Task: estimate the r2SCAN result for a (0001)-oriented ordered V2Ga0.5Al0.5N surface (P-6m2) (V-terminated, with N, V and Al beneath).
Answer: work function φ 4.87 eV

Task: estimate the r2SCAN result for a (110)-oriented Mn3Co20B6 surface (Fm-3m) (Co-terminated, with 4 Co beneath).
Answer: work function φ 4.71 eV

Q: What does r2SCAN give for a (011)-oriented ordered W0.75Mo0.25 surface (P2/m) (terminated by half a plane of Mo, with W beneath)?
A: The work function φ is 4.36 eV.

Q: What does r2SCAN give for the (111) surface of rock-salt VN (Fm-3m) (ending in half a plane of V over N)?
A: The work function φ is 3.83 eV.
Experimentally, VN (Fm-3m) has a work function of 2.75 eV (thermionic emission).

Q: What does r2SCAN give for a (110)-oriented Hf3ZrBN3 surface (Pm-3m) (terminated by half a plane of Hf2N2, with HfZrBN beneath)?
A: The work function φ is 2.56 eV.

Task: estimate the r2SCAN result for a (11-20)-oriented Rh3PdIn4 surface (R-3m) (Rh3PdIn4-terminated, with Rh3PdIn4 beneath).
Answer: work function φ 4.66 eV

Q: What does r2SCAN give for a (100)-oriented YHfRh2 surface (P4/mmm) (terminated by half a plane of Rh, with YHf beneath)?
A: The work function φ is 3.74 eV.

Task: estimate the r2SCAN result for a (111)-oriented half-Heusler YPdBi surface (Bi-terminated, with Pd beneath).
Answer: work function φ 4.89 eV

Q: What does r2SCAN give for the (2-1-13) surface of BiMg2MnO6 (R3) (ending in Bi over 2 O)?
A: The work function φ is 3.94 eV.

Task: estimate the r2SCAN result for a (101)-oriented CaCu2Si2 surface (I4/mmm) (Cu-terminated, with Si beneath).
Answer: work function φ 4.93 eV

Q: What does r2SCAN give for the (11-20) surface of Mn3FeSi4 (R3) (ending in Si over MnSi)?
A: The work function φ is 4.87 eV.

Q: What does r2SCAN give for a (101)-oriented NiIr surface (I41/amd) (Ni-terminated, with Ir beneath)?
A: The work function φ is 4.89 eV.

Task: estimate the r2SCAN result for a (001)-oriented Ba2PdPtIn4 surface (Amm2) (Ba-terminated, with 2 In and Pt beneath).
Answer: work function φ 2.18 eV

Task: estimate the r2SCAN result for a (131)-oriented Ti3C2O surface (C2/m) (Ti3C2O-terminated, with Ti3C2O beneath).
Answer: work function φ 3.19 eV

Q: What does r2SCAN give for the (001) surface of Cu2ZnGeTe2S2 (Fmm2) (ending in 2 Cu over 2 S)?
A: The work function φ is 5.10 eV.

Q: What does r2SCAN give for a (100)-oriented PtIn2 surface (Fm-3m) (terminated by 2 In, with Pt beneath)?
A: The work function φ is 3.70 eV.

Task: estimate the r2SCAN result for a (11-20)-oriented UFe3B2 surface (P6/mmm) (terminated by half a plane of Fe, with UFeB2 beneath).
Answer: work function φ 4.05 eV

Task: estimate the r2SCAN result for the (101) surface of LaCoIn5 (P4/mmm) (ending in La over In).
Answer: work function φ 2.70 eV

Task: estimate the r2SCAN result for a (001)-oriented Zr3Cu surface (P4/mmm) (Zr-terminated, with Zr and Zr beneath).
Answer: work function φ 3.74 eV

Task: estimate the r2SCAN result for a (001)-oriented La11V4O26 surface (P-1) (O-terminated, with La and O beneath).
Answer: work function φ 2.84 eV

Task: estimate the r2SCAN result for a (10-11)-oriented Ti2AlC MAX phase surface (P63/mmc) (Al-terminated, with Ti beneath).
Answer: work function φ 4.02 eV

Task: estimate the r2SCAN result for a (100)-oriented YPtGe surface (Pnma) (terminated by half a plane of Y, with Ge, Pt, Pt, Ge and 2 Y beneath).
Answer: work function φ 2.51 eV

Task: estimate the r2SCAN result for a (111)-oriented V6MnGa surface (Pm-3) (terminated by 3 V, with Mn beneath).
Answer: work function φ 3.69 eV

Q: What does r2SCAN give for a (001)-oriented Tb2Ni2Zn surface (Immm) (Tb-terminated, with Ni2Zn beneath)?
A: The work function φ is 2.59 eV.